Formula; System; Theory; Remark; Bond dissociation energy at 0 K [eV]
gas-phase dissociation Ni(CO)2(SMe2) → Ni(CO)2 + Me2S; -; r²SCAN-D4//ωB97X-D3(BJ); not checked against measurements; 1.36
reaction CH3CHF(g) → CHF(g) + CH3(g); parent molecule: 1-fluoroethyl radical; B2GP-PLYP-D3(BJ)//ωB97X-D3(BJ); not checked against measurements; 3.83
reaction CH3(g) → CH2(g) + H(g); -; r²SCAN-D4//ωB97X-D3(BJ); not checked against measurements; 4.62
the gas-phase dissociation RuO2H → Ru(O)H + O; -; r²SCAN-D4//ωB97X-D3(BJ); not checked against measurements; 5.41